Computed values

Formula & Symmetry & System & Method & Remark & Density of states within about 0.4 eV of the Fermi level [states/eV per atom] \\
\hline
T′-CuLa2O4 & - & Cu-site Nb, 1 out of 5 & PBEsol & - & 0.156 \\
Ga5Ni & I4/mcm & Ni-site Co, 1 out of 4 & HSE06 & doubtful & 0.254 \\
AuPd4La2Sb3 & C222 & - & TM & - & 0.451 \\
AlRu2Sc8 & Cm & - & HSE06 & - & 0.519 \\